First-principles data

Ba6 Cu6 La3 O25 Ta3 (No. 65) by r²SCAN+U -> ΔHf -2.66 eV atom⁻¹
Heusler LaAg2In by DFT (r2SCAN) -> total magnetic moment per atom 0.00 Bohr magnetons per atom
Bi7Ta3O18 (P1) by DFT (r2SCAN) -> ΔHf -2.02 eV atom⁻¹
Al1 Ga1 Ge1 N4 Zn1 (No. 82) by hybrid DFT (HSE06) -> ΔHf -0.64 eV atom⁻¹
alpha-Na2S2 (No. 189) by r²SCAN+rVV10 -> theoretical bandgap 1.14 eV
B1 Cr3 Si5 (No. 47) by DFT (r2SCAN) -> crystal density 5.19 g/cc, energy relative to the most stable decomposition products 20 meV/atom, cohesive energy (E_coh) 4.71 eV atom⁻¹, N(EF) 0.10 per eV per atom
As1 Cd1 La1 Se1 (No. 59) by r²SCAN+rVV10 -> total magnetic moment per atom 0.00 Bohr magnetons per atom
Hf1 O4 Pb2 (No. 41) by DFT (r2SCAN) -> total magnetic moment per atom 0.00 Bohr magnetons per atom
Pt1 Sn4 (No. 68) by DFT (r2SCAN) -> ΔHf -0.22 eV atom⁻¹
Er3ZnN (Pnma), (001) surface by DFT (r2SCAN) -> surface energy per unit area 1.47 J/m²
Al1 B2 Co2(041) slab (No. 65) by RPBE -> Ead of H using RPBE -0.07 eV, Ead of N using RPBE -0.13 eV, RPBE adsorption energy difference E_ads(H) − E_ads(N) 0.06 eV
Al17 As1 O28 (No. 146) by DFT (r2SCAN) -> ΔHf -3.12 eV atom⁻¹
O28 Pa3 Si3 V4 W1 Y1 (No. 1) by r²SCAN+U -> shear modulus 25 GPa, Young's modulus 65 GPa
O6 Ta2 V1(110) slab (No. 136) by RPBE -> Ead of H using RPBE 0.24 eV
Mg2Ta2Mo3N8 (Cmcm) by hybrid DFT (HSE06) -> theoretical direct gap Eg^dir 1.20 eV
Cd1 Hg1 In1 O14 Ta3 Tl2 (No. 12) by r²SCAN+rVV10 -> B0 169 GPa